A nearest-neighbor V_Si–V_Si pair in diamond cubic silicon (charge -1, spin 1/2, about Cs symmetry, nucleus: Si with 3 Si at 2.34 to 2.35 Å, 5.89 Å from the atom with the most spin) was studied in DD-PBE0 on HSE06 geometries (remark: the ground state is unsure; may not be the lowest state of this charge; may be spin-contaminated; not the lowest state that a search found; the isotropic part lacks core polarization), where its ²⁹Si isotropic hf coupling (A_xx + A_yy + A_zz)/3 equals 229 MHz and its ²⁹Si anisotropic HFCC A_aniso (A∥ = A_iso + 2A_aniso) equals 36.0 MHz.